DFT results

Crystal, Space group, Theory, Result
K2SnCl4, Cc, DFT-r2SCAN, hole self-trapping energy 1.31 eV; depth of the self-trapped hole's level 2.89 eV
tin tetraborate, "P-1, triclinic", DFT-r2SCAN, energy of formation -2.34 eV per atom